Calculated properties

CuPbGeAs3 [P1, no. 1]; r2SCAN+rVV10 (remark: doubtful: it includes the strain energy of another functional's geometry); E_f: 0.01 eV atom⁻¹
Ga3Al4P6Bi [R3m, no. 160]; HSE06 (remark: doubtful: it includes the strain energy of another functional's geometry); E_f: -0.50 eV atom⁻¹
Zr2RhP [Amm2, no. 38]; PBEsol; E_f: -1.11 eV atom⁻¹
RbBC [P6_3/mmc, no. 194]; PBEsol; E_f: 0.39 eV atom⁻¹
Cu2Ni2AsP [P4mm, no. 99]; AM05 (remark: doubtful: it includes the strain energy of another functional's geometry); E_f: -0.24 eV atom⁻¹
NaCaBi [F-43m, no. 216]; PBEsol; E_f: -0.66 eV atom⁻¹
HgBe4Se2Te3 [R3m, no. 160]; SevenNet-0 (machine-learned potential); E_f: -0.40 eV atom⁻¹
InGa2AlN2P2 [Pm, no. 6]; WC; E_f: -0.27 eV atom⁻¹
Al8C2S7O [Cm, no. 8]; LDA; E_f: -1.00 eV atom⁻¹
V5Si [Cmmm]; r2SCAN; E_f: -0.28 eV atom⁻¹
Ti2InSi [P4/mmm, no. 123]; PBEsol; E_f: -0.44 eV atom⁻¹
YScSi2 [Amm2]; LDA; E_f: -0.93 eV atom⁻¹
RuSbAs [P2_1/c, no. 14]; PBEsol; E_f: -0.25 eV atom⁻¹
Ba2H3Br [P-3m1, no. 164]; LAK; E_f: -1.21 eV atom⁻¹
SrYRu2Si2 [P4mm, no. 99]; PBEsol; E_f: -0.68 eV atom⁻¹
NaPbIrH6 [P3m1, no. 156]; PBEsol+SOC (remark: doubtful: it includes the strain energy of another functional's geometry); E_f: -0.13 eV atom⁻¹
MoWGe4 [Cmmm, no. 65]; rev-vdW-DF2; E_f: 0.07 eV atom⁻¹
TaW2Mo [C2/m]; MS0; E_f: -0.09 eV atom⁻¹
In3NAs2 [I-4m2, no. 119]; r2SCAN; E_f: -0.12 eV atom⁻¹
Sr2NiCuP2 [P-6m2]; HSE06; E_f: -0.90 eV atom⁻¹
Rb2O [R-3m, no. 166]; WC (remark: doubtful: it includes the strain energy of another functional's geometry); E_f: -0.96 eV atom⁻¹ [experiment: Rb2O (Fm-3m): formation enthalpy -339 kJ/mol (298 K)]
K2PdF3Cl [Amm2, no. 38]; r2SCAN+D3(BJ)-ATM; E_f: -2.22 eV atom⁻¹
Mg3GeSe4 [I-42m]; r2SCAN; E_f: -1.04 eV atom⁻¹
Gd2MnCo2 [Immm, no. 71]; PBEsol; E_f: -0.12 eV atom⁻¹